Simulation summary

## BH2 adsorbed on Rh(100)
RPBE//rev-vdW-DF2 results
remark: the same calculation in rev-vdW-DF2 missed its lab check
formation energy (against BH3(g) and H2(g)): -2.23 eV

## near-interfacial F_i defect in an a-HfO2/a-In3GaZn2O8 stack, 0.6 Å into the amorphous HfO2 from interface 2, bonded to 1 Hf at charge +1, bonded to 2 Hf at charge -1, Fermi level at the VBM of amorphous In3GaZn2O8, against F2 molecules
DFT-HSE06 results
remark: one site in one model; not converged with the cell's size; not checked against measurements
formation energy (charge +1): -2.45 eV

## F interstitial in an amorphous Ga-Zn mixed oxide (Ga:Zn = 1:1 by moles of metal), site where it relaxes to a fluoride ion in the -1 charge state, d(F–Zn) = 2.01, 2.03, 2.43 Å, EF = EC, μ_F = ½E(F2)
HISS results
remark: a learned potential made the glass; not checked against measurements; one site in one model; includes a lasting rearrangement of the glass
formation energy (charge -1): -4.96 eV

## NH2NH adsorbed on the (111) face of iridium with an existing adlayer of 1.2 EtCp/nm², simulation cell of 1.61 nm² in the surface plane
r2SCAN+rVV10//rev-vdW-DF2 results
remark: the same calculation in rev-vdW-DF2 missed its lab check on clean surfaces
formation energy (against NH3(g) and H2(g)): 0.68 eV

## Me-amd adsorbed on Al-terminated NiAl(100), Me-amd: N,N'-dimethylacetamidinate
r2SCAN+rVV10//rev-vdW-DF2 results
remark: the same calculation in rev-vdW-DF2 missed its lab check
formation energy (against CH4(g), NH3(g) and H2(g)): 2.07 eV

## N on O's site near the interface of amorphous Al2O3 on amorphous InGa3Zn2O8, 1.1 Å into the amorphous InGa3Zn2O8 from interface 1, at a site bonded to 2 Ga + 1 In, Fermi level at the VBM of amorphous InGa3Zn2O8, against N2 molecules and O2 molecules
DFT-HSE06 results
remark: one site in one model; not checked against measurements
formation energy (charge 0): 4.40 eV
formation energy (charge -1): 6.01 eV

## CH2OH adsorbed on Ru(10-15) precovered with trimethylenemethane at 2.2 per nm², 1.35 nm² cell, tmm: trimethylenemethane
RPBE//rev-vdW-DF2 results
remark: the same calculation in rev-vdW-DF2 missed its lab check on clean surfaces; the layer rearranges into a lower form than its reference; the search may have missed a lower arrangement of the layer
formation energy (against CH4(g), H2O(g) and H2(g)): 1.58 eV
change in adsorption energy from the clean surface (positive if weaker): 0.43 eV

## interstitial O in amorphous In-Ga oxide (In:Ga = 3:1), at a site where it rests at charge 0 as a peroxide ion, with O bonded to In at 2.11 Å, In at 2.13 Å, and O bonded to In at 2.12 Å, Ga at 2.14 Å, Fermi level at the conduction band minimum, against ½O2
DFT-r2SCAN results
remark: a learned potential made the glass; not checked against measurements, and a related check on crystals missed; one site in one model; includes a lasting rearrangement of the glass
formation energy (charge -2): -0.31 eV